First-principles data

GGA-PBEsol gives BeRuTi2 [P4/mmm, No. 123] a N(E) within ~0.4 eV of E_F of 0.492 states/eV per atom, a G_Hill of 87.49 GPa, a modulus of elasticity (Hill average) of 225.7 GPa, a highest zone-center phonon frequency of the computed cell of 480.1 cm-1, a mixing energy relative to BeTi and RuTi in the Pm-3m structure of 47.84 meV per atom and a Poisson's ratio from the Hill-averaged bulk and shear moduli of 0.290.
DFT-LDA predicts that B8 aluminum monophosphide has a N(E) within ~0.4 eV of E_F of 0.201 states/eV per atom.
DFT-LDA predicts that ordered SnS0.5Se1.5 [P-3m1, No. 164] (on the lattice of Pt2SSe3) (remark: doubtful: it relaxed to a cell whose proportions differ from the given one's by over 8%) has a N(E) within ~0.4 eV of E_F of 0.257 states/eV per atom.
DFT-LDA predicts that CdCu4MgO6 [Pmm2, No. 25] (remark: doubtful: a missing or small moment may come from starting with too little spin, or none) has a N(E) within ~0.4 eV of E_F of 0.317 states/eV per atom.